DFT results

compound	case	theory	remark	result
free-standing (100) slab of antipolar orthorhombic (Pbca) ZrO$_{2}$ with 6 cation layers	indexed on a 10.1 × 5.3 × 5.1 Å cell, with 2 × (O added as a peroxide) on each face per 27 Å² cell	r2SCAN+rVV10	not checked against measurements; the k-mesh can miss a band edge	ionisation energy (mean of both faces) 7.96 eV; electron affinity (mean of both faces) 5.03 eV; calculated band gap (counting any surface states) 2.92 eV
isolated slab with 8 metal-atom layers built from bulk P21/c HfO$_{2}$ in the (001) orientation	with 2 H2O taken up on each face per 26 Å² cell	one-shot HSE06 on r2SCAN+rVV10 orbitals and geometries	this method missed its lab check; sensitive to the arrangement of H; the k-mesh can miss a band edge	ionisation energy (from the bulk band edge, mean of both faces) 7.03 eV
vacuum-separated Hf$_{0.5}$Zr$_{0.5}$O$_{2}$ (101) slab containing 8 cation planes and constructed from the non-centrosymmetric orthorhombic structure (space group Pca2_1)	polar axis c, Hf and Zr in alternate planes, with 1 × (F⁻ added on the positive face and O replaced by F on the negative face) per 37 Å² cell	one-shot HSE06 on r2SCAN+rVV10 orbitals and geometries	not checked against measurements; the k-mesh can miss a band edge	ionisation energy (polarization's positive face) 7.67 eV; ionisation energy (polarization's negative face) 8.18 eV; electron affinity (polarization's positive face) 2.32 eV; electron affinity (polarization's negative face) 2.83 eV; calculated band gap (counting any surface states) 5.35 eV